First-principles data

According to PBE+U, orthorhombic TiMnCuO4 (space group Imma) has an atomic volume of 11.3 Å3/atom.

At the GGA-PBEsol level, W3VGeSi7 (space group I4mm) shows an atomic volume of 13.4 Å3/atom.